crystal; space group; system; theory; remark; result
Cu2ThGe2; I4/mmm; -; r²SCAN; -; "crystallographic density Dx 9.55 g/cm³; energy relative to the most stable decomposition products -48 meV/atom; cohesive energy (E_coh) 4.81 eV per atom; Fermi-level density of states 0.31 per eV per atom"
WAl6Lu17O36; P1; -; PBE0; -; calculated E_gap 3.40 eV
Pt7Ti3; C2/m; (11-2)-oriented surface; r²SCAN; -; surface energy σ 1.89 J/m2
NbN; P-62m; (10-11)-oriented surface; r²SCAN; -; surface energy σ 2.42 J/m2
Zr3Sc5N8; R-3m; (01-12)-oriented surface; the study of adsorption in HSE06 (starting from r2SCAN's structures); -; hybrid-DFT (HSE06) adsorption energy for *O -0.061 eV
ZrHf2N2; R-3m; H_i center; r²SCAN; -; "H binding energy (one added atom) 0.94 eV; change in cell volume induced by one extra hydrogen atom 1.2 Å³; net cell magnetic moment change ΔM for one added H atom 0.00 μB"
Cu2La2O5; Pbam; -; r²SCAN; -; net magnetic moment μ 0.00 μB/atom
PbSb2Te4; R-3m; neutral V_Te center, Te-rich regime; r2SCAN+rVV10; -; formation enthalpy 1.81 eV
Ni6Sc12Ge; Im-3; -; r²SCAN; -; "highest magnetic moment on any atom 0.02 μB; saturation magnetic polarisation Js 0.03 T; absolute DOS spin polarization at EF 24 %"
post-perovskite RhCaO3; -; -; r²SCAN; the magnetic order is undecided; "highest magnetic moment on any atom 0.49 μB; saturation magnetic polarisation Js 0.21 T; absolute DOS spin polarization at EF 100 %; E(lowest non-FM order) − E(FM) 2 meV per magnetic atom"
Ruddlesden–Popper Sn2Ba3O7; -; -; r2SCAN (on a learned potential's structures, which DFT didn't relax again where its forces were small, with any size correction from that potential's own relaxations); -; diffusion barrier of oxygen vacancies along the easiest route 0.81 eV
TmCo2Ge2; I4/mmm; -; r²SCAN; -; bulk modulus K 117 GPa
CdHg2S3; Cc; -; r2SCAN+rVV10; -; "crystallographic density Dx 6.64 g/cm³; energy relative to the most stable decomposition products 32 meV/atom; cohesive energy (E_coh) 2.40 eV per atom"
ScFeLi2O4; I-4m2; -; r2SCAN+U; -; V/N 9.5 Å^3/atom
AgAsO3; R-3; -; DD-r2SCANH with spin-orbit coupling; -; minimum direct energy gap less the fundamental gap with the dielectric-dependent hybrid DD-r²SCANH 0.00 eV
GaCo5Mn6; P3m1; -; r²SCAN; -; E_form -0.17 eV per atom